Formula; Case; Theory; Remark; Si 2p3/2 XPS binding energy referred to the vacuum level of the surface before adsorption and calibrated to a single measured peak [eV]; Binding energy offset of the silicon 2p3/2 photoemission peak from the substrate's own peak [eV]
H-terminated Si(100)-(2×1) (one H per dimer atom); "Si atom (in C3H9Si; bonded to 3 C, and to Si of the surface) of the adsorbed product of the step Si-H* + SiMe3(NMe2) → Si-SiMe3* + HNMe2, surface concentration Γ = 0.85 nm⁻²"; PBEsol ΔSCF on r2SCAN+rVV10 geometries; "its lab check passed, but had no case like this; the product may have lower forms"; 104.53; 0.54
OH-terminated amorphous SiO2 (4.1 OH nm⁻²); "Si atom (in Cl2Si; bonded to 2 Cl, and to 2 O of the surface) of the adsorbed product of the step O-H* + O-SiCl3* → (O)2SiCl2* + HCl (earlier: SiCl4 binds at O-H and loses Cl as HCl), surface concentration Γ = 0.69 nm⁻²"; PBEsol ΔSCF on r2SCAN+rVV10 geometries; "its lab check passed, but had no case like this; one small patch, and a learned potential made the glass; the surface is metastable, as it has a lower form; the product may have lower forms"; 109.27; 0.68